rev-vdW-DF2 run on formation of solid WSi₂ from W(C₆H₆)₂(g), 2 SiHCl₃(g) and 2 H₂(g) with release of 2 C₆H₆(g) and 6 HCl(g) (remark: this method missed its lab check, putting depositions too far uphill) finished: electronic energy change of the reaction, ΔE = 0.96 eV, ΔG_rxn (200 °C, each gas at 1 bar) = -1.07 eV, ΔG_rxn (300 °C, each gas at 1 bar) = -1.49 eV, ΔG_rxn (400 °C, each gas at 1 bar) = -1.91 eV